First-principles data

Within DFT-r2SCAN, Co5 Ga7 Y1 [Imm2] is found to have a per-atom electron population of the occupied Ga(4p) states of 2.3 and a band center ε_4p − EF of occupied Ga states of -4.10 eV.

Ge1 P2 Sr1 [C2/c] was studied in r2SCAN shifted to the HSE06 gap, where its static refractive index n(0) equals 2.95, its high-frequency dielectric constant equals 8.69, its index of refraction n for 589 nm light equals 3.45, its zero-frequency electronic birefringence Δn(0) equals 0.081, its optical anisotropy Δn (589 nm) equals 0.201 and its absorption threshold for vertical transitions at α = 1 μm⁻¹ equals 2.01 eV.

Li2CdFeF6 [P1] was studied in r2SCAN+U, where its energy above the convex hull equals 43 meV per atom and its calculated density equals 4.37 g/cc.

Ta4Nb2C3As3 [C2/c] was studied in DFT-r2SCAN, where its ΔHf equals -0.70 eV per atom.